PbSnS2 in R-3m, (10-10)-oriented surface, 4.8 Å thick layer / DFT-PBE / calculated VBM–CBM gap: 0.85 eV; vs expt.: bulk PbSnS2 (Pnma): optical gap 1.05 eV
Pd2Cu3 in R-3m / DFT-PBE / calculated VBM–CBM gap: 0.00 eV
CrCTe in Pmn21, (100) surface, 5.1 Å film / DFT-PBE / average nearest-neighbor distance ⟨d_NN⟩: 1.991 angstrom / slab thickness between the outermost nuclei: 5.041 angstrom / minimum distance between any two atoms: 1.905 angstrom
HfTiN2 in P4/mmm / DFT-PBEsol / calculated VBM–CBM gap: 0.00 eV
MgCdZnO3 in P3m1, nitrogen replacing oxygen (next to 3 Cd and 1 Mg), sublattice concentration 1/18 / DFT-PBEsol / lattice constant a: 3.339 angstrom / unit-cell parameter c: 16.45 angstrom / ⟨d⟩ from the doped site to its 4 NNs: 2.108 angstrom / relative change in volume per atom: 0.071 %
GaAlS3 in C2/m, (010)-oriented surface, 7.2 Å thick layer / DFT-PBEsol / E_surf: 0.24 J m-2
HfZrSi2O8 in I-4m2, neutral hafnium on the silicon site (site 2 of 2), simulation box of 36 atoms / SCAN / calculated largest gap near E_F: 5.316 eV / calculated ε(lowest unoccupied) − ε(highest occupied): 5.316 eV
Fe3CoPdNi in Amm2, (010)-oriented surface, 3.6 Å thick layer / r2SCAN+rVV10 / mean density of states in a window of roughly ±0.2 eV centred on E_F: 0.716 states/eV per atom / spin polarisation near the Fermi level: -66.71 % / largest on-site spin moment: 3.139 μB
1T-TiTe2 in P-3m1, sheet, 2 layers / DFT (LDA) / cleavage energy: 0.45 J m-2
Ga3AsSb2 in I-4m2, (100)-oriented surface, 10.6 Å thick layer / DFT-PBEsol / E_surf: 0.59 J m-2
In3GaSb4 in P-43m, hafnium replacing gallium, sublattice concentration 1/4 / PW91 / largest on-site spin moment: 0.571 μB
Sc4In2Al3GaN10 in Cm / SevenNet-l3i5 (machine-learned potential) / shear sound speed (polycrystalline): 4.038 km/s / θ_D from elastic constants: 609.1 K
Nb2WMo in Cmmm / PET-MAD-S 1.6 (machine-learned potential) / G_Hill: 63.63 GPa / E_VRH: 168.4 GPa / Poisson's ratio from the Hill-averaged bulk and shear moduli: 0.324 / polycrystalline longitudinal elastic wave velocity v_l: 4.613 km/s / shear sound speed (polycrystalline): 2.356 km/s / θ_D from elastic constants: 306.5 K
BiSbSe3 in C2/m, freestanding sheet, 1 monolayer / DFT-HSE06 / calculated minimum direct band gap: 1.653 eV
NbWMo in Fmm2, (100)-oriented surface, 7.9 Å thick layer / DFT-PBEsol / average nearest-neighbor distance ⟨d_NN⟩: 2.575 angstrom / slab thickness between the outermost nuclei: 6.282 angstrom / minimum distance between any two atoms: 2.455 angstrom
Y3Ru in Pnma, (010)-oriented surface, 4.5 Å thick layer / rev-vdW-DF2 (remark: doubtful: it includes the strain energy of another functional's geometry) / E_surf: 1.05 J m-2
scandium(III) telluride, freestanding sheet / vdW-DF-cx / valence band maximum below the vacuum level: 5.28 eV
Ge4SSeTe2 in Pm, freestanding sheet, 2L / DFT-r2SCAN (remark: doubtful) / conduction band minimum below the vacuum level: 4.06 eV
Mo8MnCoPt2Ni4 in I4/mmm / DFT-r2SCAN / average volume per atom: 13.5 A^3/atom
TiIrO4 in Cmmm, (100)-oriented surface, 12.8 Å thick layer / DFT-PBEsol / work function Φ: 5.89 eV
GeSi2N4 in Pm, carbon replacing nitrogen (site 4 of 8), sublattice concentration 1/16 / rVV10 (remark: doubtful: it includes the strain energy of another functional's geometry) / energy of substitution: 3.12 eV
CaMg2Bi2 in P-3m1, (11-20)-oriented surface, 4.8 Å thick layer / DFT-HSE06 / conduction band minimum below the vacuum level: 3.11 eV
palladium, (111)-oriented surface, 9.1 Å thick layer / PW91 / mean density of states in a window of roughly ±0.2 eV centred on E_F: 2.317 states/eV per atom
GeIn2Te4, I substituting for Te (3-fold site) in a sheet, 1 in 16 / DFT-r2SCAN (remark: doubtful) / work function Φ: 5.08 eV